LDA predicts that gallium replacing silicon (Ga_Si) in TiSiC2 (space group P3m1, no. 156) (1 in every 9 substituted) has a calculated widest DOS gap near the Fermi level E_F of 1.016 eV and a calculated ε(lowest unoccupied) − ε(highest occupied) of 0.000 eV.

mBEEF predicts that a neutral Cd-on-Mg antisite in Mg2Cd2S3Te (space group Cmmm) (32-atom cell) has a density of states N(E) averaged over approximately E_F ± 0.4 eV of 0.075 states/eV per atom.

TASK predicts that MnPd2O6 (space group P-31m, no. 162) has an orientationally averaged effective hole mass (harmonic average) of 3.056 m₀ and a highest spin moment of any atom of 3.176 μB.

HSE06 predicts that a Ru5Rh(100) slab (space group C2/m, no. 12) (9.4 Å thick film) has a density of states N(E) averaged over approximately E_F ± 0.2 eV of 0.870 states/eV per atom.

vdW-DF2 predicts that a (100)-oriented film of Zr2ZnAl (film thickness ca. 11 Å, Miller indices {110} in the underlying tetragonal lattice, In substitution at the outermost Al positions) has a density of states N(E) averaged over approximately E_F ± 0.2 eV of 0.932 states/eV per atom.

r2SCAN predicts that an InGaAl3As5(010) slab (space group Cm, no. 8) (4.1 Å thick film) has an IP of 5.72 eV.

HISS+SOC gives a Pb3TeO4I2(010) slab (space group Amm2, no. 38) (5.7 Å thick film) (remark: doubtful: it includes the strain energy of another functional's geometry) a surface energy γ of 0.32 J m⁻².

r2SCAN gives a Hf3IrAu2Al3(10-10) slab (space group P-62m, no. 189) (5.8 Å thick film) a density of states N(E) averaged over approximately E_F ± 0.2 eV of 0.694 states/eV per atom.

r2SCAN gives a BaPdGe(001) slab (space group P2_13, no. 198) (13.5 Å thick film) a density of states N(E) averaged over approximately E_F ± 0.2 eV of 0.486 states/eV per atom.

LDA gives a Mo5Pt4(110) slab (space group I4/mmm, no. 139) (5.9 Å thick film) (remark: doubtful: it includes the strain energy of another functional's geometry) a surface energy γ of 2.77 J m⁻².

r2SCAN+rVV10 gives Be substituting for O in tetragonal BaO2 (space group I4/mmm) (1 in 32) a substitutional energy of 3.11 eV.

HSE12s+SOC gives an InSn3Bi(001) slab (space group P2_1/m, no. 11) (8.7 Å thick film) (remark: doubtful: it includes the strain energy of another functional's geometry) a surface energy γ of 0.28 J m⁻².

LDA predicts that an Ag4SnSb(110) slab (space group P4/mmm, no. 123) (10.5 Å thick film) (remark: doubtful: it includes the strain energy of another functional's geometry) has a surface energy γ of 0.57 J m⁻².

r2SCAN predicts that a neutral Nb-on-V antisite (next to 1 V) in Nb3V4Sn2 (space group P-3m1) (36-atom cell) (remark: doubtful: the cells may be in different spin or electronic states, so their differences needn't come from the stated change) has a largest atomic shift in the host crystal of 0.105 angstrom.

HSE06 gives a neutral P vacancy (next to 2 Mo, 1 Nb and 3 Ta) in TaNbMoP3 (space group Cm) (36-atom cell) a density of states N(E) averaged over approximately E_F ± 0.4 eV of 0.346 states/eV per atom.

PBEsol gives a TiTa2W4(001) slab (space group C2/m, no. 12) (21.3 Å thick film) a work function of 4.16 eV.